Calculated properties

| Crystal | Symmetry | Case | Functional | Gravimetric cesium release capacity [%] |
|---|---|---|---|---|
| CsSc₁₀Te₁₂ | P2/m | species: Cs, start: crystal | r2SCAN meta-GGA | 6.3 |